Calculations on the reaction Hf(acac)3* + Hacac(g) → Hf(acac)4* + H* (on O) at a top Hf atom (originally bonded to 6 O) on clean (-111) facet of m-HfO<sub>2</sub> (in-plane supercell area: 1.31 nm2) with HSE06-D3(BJ)//r2SCAN+rVV10 (remark: not checked against measurements; a state may be metastable; crowded by its periodic images) yield an energy of reaction for ligand uptake of -1.11 eV.